Computed values

We ran DFT-PBEsol on Ti3VO6 in R3 (+2.25% uniaxial strain along [11-20]) and found that its net magnetic moment μ is 0.10 Bohr magnetons per atom.

We ran DFT-PBEsol on LaY3O6 in #146 (biaxial ε∥ = -1.5%, (0001) plane) and found that its calculated minimum direct energy gap is 4.643 eV.

When cubic antiperovskite Na3OCl (under biaxial strain of +2% in the (001) plane, other dimensions fixed) is calculated with DFT (LDA) (remark: without LO-TO splitting), the top zone-centre optical mode is 448 1/cm.

When MgCd2ZnS4 in #82 is calculated with revPBE, the electron effective mass is 0.19 m0.

As measured, RuO2 (P42/mnm) has a highest zone-centre phonon of 715 cm⁻¹ (rutile, B2g, highest of Raman-active modes only, Raman scattering). When RuO2 in P42/mnm is calculated with DFT-r2SCAN (remark: without LO-TO splitting), the top zone-centre optical mode is 711 1/cm.

When half-Heusler TiNiGe is calculated with DFT-HSE06, the calculated energy band gap is 0.88 eV.

When NaGaSTe in #160 is calculated with DFT-PBEsol (remark: doubtful), the harmonic average of the effective mass of holes over crystal directions is 0.475 m0.

We ran PET-OMAD-S (machine-learned potential) on L11 PtCu (biaxial ε∥ = +0.5%, (0001) plane) and found that its strain-induced change in total energy is 0.787 meV per atom and its direction-averaged in-plane stress σip (positive for tension) is 1.854 GPa.

When InCuH2O2 in C2 (at 8 GPa) is calculated with r2SCAN+D4, the density of states within about 0.2 eV of the Fermi energy is 0.094 states/eV per atom.

We ran DFT-PBE on Au3Ag3Sn2 in #6 (using the Au3Cu3Sn2 cell parameters) and found that its mean NN distance is 2.804 Å and its mean bond length between the Ag site and its 11 nearest neighbours is 2.878 Å.

We ran PET-OMAD-S (machine-learned potential) on CdZnSi2O6 in R3 (-3% uniaxial strain along [1-100]) and found that its mean atomic volume is 9.7 A^3/atom.

When a sheet of GeSb2Se2Te2 (-0.75% uniaxial strain along a shortest lattice vector) is calculated with DFT (LDA) (remark: doubtful), the electron affinity χ is 5.76 eV.

When InAlBi2 in R-3m is calculated with DFT (LDA), the mean atomic volume is 27.4 A^3/atom.

We ran PET-MAD-S 1.6 (machine-learned potential) on InAl6N5As2 in #44 and found that its formation energy per atom is -0.93 eV atom⁻¹.

When Sr3P4 in Fdd2 is calculated with DFT-PBEsol (remark: doubtful), the electron effective mass is 0.74 m0.

We ran GFN1-xTB (tight binding) on MnP-type nickel monosilicide in #62 (shear strain of +2.25% between the [100] and [010] directions) (remark: doubtful: it relaxed to a cell whose proportions differ from the given one's by over 8%) and found that its strain-induced change in total energy is 0.763 meV per atom and its tangential stress is 0.829 GPa.

When NiB (nickel monoboride) in #62 is calculated with TPSS, the density of states within about 0.2 eV of the Fermi energy is 0.387 states/eV per atom.

We ran DFT-PBE on Ca3SiO in #74 (biaxial ε∥ = +2%, (001) plane) and found that its strain-induced change in total energy is 6.403 meV per atom and its direction-averaged in-plane stress σip (positive for tension) is 2.451 GPa.

When Ga2CO in P3m1 is calculated with SevenNet-l3i5 (machine-learned potential), the formation energy per atom is -0.49 eV atom⁻¹.

When CaCd2As2 in #164 (biaxial ε∥ = -1%, (0001) plane) is calculated with DFT-PBE (remark: without LO-TO splitting), the top zone-centre optical mode is 181 1/cm.

We ran TPSS on NbW2Mo in P2/m (+2% biaxial strain in the (001) plane) and found that its density of states within about 0.2 eV of the Fermi energy is 0.426 states/eV per atom and its mean Fermi velocity ⟨vF⟩ is 7.471 10⁵ m/s.

When Bi2GaInS6 in #187 is calculated with HSE06@PBE, the calculated minimum direct energy gap is 1.523 eV.

We ran DFT-PBEsol on Ta3VC4 in #12 (ordered, space group R-3m) and found that its mean atomic volume is 10.5 A^3/atom.

We ran PW91 on rhombohedral perovskite BiAlO3 (+2.4% uniaxial deformation along [0001], cell otherwise fixed) and found that its electron effective mass is 0.42 m0.